First-principles data

We ran transition-state theory with Eckart tunneling on PW6B95-D3(BJ)//ωB97X-D3(BJ) on gas-phase CH3OH activation by IrH(CO)3 through oxidative addition to yield IrH2(CH3O)(CO)3 (remark: the same calculation in ωB97M-V missed its lab check on rates; may be far slower at low pressure) and found that its log10(k∞/cm³ molecule⁻¹ s⁻¹) at 100 °C is -33.6, its log10(k∞/cm³ molecule⁻¹ s⁻¹) at 200 °C is -29.8, its log10(k∞/cm³ molecule⁻¹ s⁻¹) at 300 °C is -27.1 and its log10(k∞/cm³ molecule⁻¹ s⁻¹) at 400 °C is -25.2.

We ran transition-state theory with Eckart tunneling on ωB97M-V//ωB97X-D3(BJ) on gas-phase Si2H6 activation by Pt(CH3)2(CO)2 through oxidative addition to yield Pt(SiH3)2(CH3)2(CO)2 (remark: this method missed its lab check on rates; may be far slower at low pressure) and found that its log10(k∞/cm³ molecule⁻¹ s⁻¹) at 100 °C is -27.4, its log10(k∞/cm³ molecule⁻¹ s⁻¹) at 200 °C is -24.8, its log10(k∞/cm³ molecule⁻¹ s⁻¹) at 300 °C is -23.1 and its log10(k∞/cm³ molecule⁻¹ s⁻¹) at 400 °C is -21.8.

We ran transition-state theory with Eckart tunneling on r2SCAN-D4//ωB97X-D3(BJ) on the gas-phase oxidative addition Mo(EtCp)2 + CH3OH → MoH(CH3O)(EtCp)2 (remark: the same calculation in ωB97M-V missed its lab check on rates; needs a change of spin, so may be far slower; another path, which needs no crossing of spins, may set the rate; may be far slower at low pressure) and found that its log10 of the high-pressure-limit rate constant (cm³ molecule⁻¹ s⁻¹) for the singlet pathway at 100 °C is -19.7, its log10 of the high-pressure-limit rate constant (cm³ molecule⁻¹ s⁻¹) for the singlet pathway at 200 °C is -19.0, its log10 of the high-pressure-limit rate constant (cm³ molecule⁻¹ s⁻¹) for the singlet pathway at 300 °C is -18.4 and its log10 of the high-pressure-limit rate constant (cm³ molecule⁻¹ s⁻¹) for the singlet pathway at 400 °C is -18.0.

We ran transition-state theory with Eckart tunneling on r2SCAN-D4//ωB97X-D3(BJ) on the reaction of WBr2F3 with HF to form WBrF4 and HBr in the gas phase (remark: the same calculation in ωB97M-V missed its lab check on rates; overstated, as the saddle lies below the reactants; strong spin-orbit coupling is left out) and found that its log10(k∞/cm³ molecule⁻¹ s⁻¹) at 100 °C is -10.0, its log10(k∞/cm³ molecule⁻¹ s⁻¹) at 200 °C is -10.7, its log10(k∞/cm³ molecule⁻¹ s⁻¹) at 300 °C is -11.1 and its log10(k∞/cm³ molecule⁻¹ s⁻¹) at 400 °C is -11.5.

We ran transition-state theory with Eckart tunneling on ωB97M-V//ωB97X-D3(BJ) on the gas-phase reaction Hf(CH3)2Cp2 + cyclo[OSiH2OSiH2OSiH2OSiH2] → Hf(OSiH2OSiH2OSiH2OSiH2(cyclo[CHCHCHCHCH]))(CH3)2Cp (second reactant: a molecular model of a siloxane ring of four Si; surface modeled: silica) (remark: not checked against measurements; another of the model's groups binds in the highest saddle, which may lie too low) and found that its log10(k∞/cm³ molecule⁻¹ s⁻¹) at 100 °C is -39.3, its log10(k∞/cm³ molecule⁻¹ s⁻¹) at 200 °C is -34.6, its log10(k∞/cm³ molecule⁻¹ s⁻¹) at 300 °C is -31.5 and its log10(k∞/cm³ molecule⁻¹ s⁻¹) at 400 °C is -29.2.

When the bimolecular gas-phase exchange Ti(CH3)Cl3 + AlCl3 → TiCl4 + Al(CH3)Cl2 is calculated with transition-state theory with Eckart tunneling on ωB97M-V//ωB97X-D3(BJ) (remark: not checked against measurements; overstated, as the saddle lies below the reactants), the log10(k∞/cm³ molecule⁻¹ s⁻¹) at 100 °C is -15.3, the log10(k∞/cm³ molecule⁻¹ s⁻¹) at 200 °C is -15.3, the log10(k∞/cm³ molecule⁻¹ s⁻¹) at 300 °C is -15.2 and the log10(k∞/cm³ molecule⁻¹ s⁻¹) at 400 °C is -15.1.

When the bimolecular gas-phase exchange Co(CH2CHCH2)(CO)3 + AlH(CH3)2 → CoH(CO)3 + Al(CH2CHCH2)(CH3)2 is calculated with transition-state theory with Eckart tunneling on PW6B95-D3(BJ)//ωB97X-D3(BJ) (ωB97X-V for some structures) (remark: not checked against measurements), the log10(k∞/cm³ molecule⁻¹ s⁻¹) at 100 °C is -20.2, the log10(k∞/cm³ molecule⁻¹ s⁻¹) at 200 °C is -19.0, the log10(k∞/cm³ molecule⁻¹ s⁻¹) at 300 °C is -18.2 and the log10(k∞/cm³ molecule⁻¹ s⁻¹) at 400 °C is -17.6.

We ran transition-state theory with Eckart tunneling on PW6B95-D3(BJ)//ωB97X-D3(BJ) on the protolysis reaction Ti(CH3)Cl3(g) + HN(CH3)2(g) → Ti(N(CH3)2)Cl3(g) + CH4(g) (remark: the same calculation in ωB97M-V missed its lab check on rates) and found that its log10(k∞/cm³ molecule⁻¹ s⁻¹) at 100 °C is -21.9, its log10(k∞/cm³ molecule⁻¹ s⁻¹) at 200 °C is -20.6, its log10(k∞/cm³ molecule⁻¹ s⁻¹) at 300 °C is -19.6 and its log10(k∞/cm³ molecule⁻¹ s⁻¹) at 400 °C is -18.9.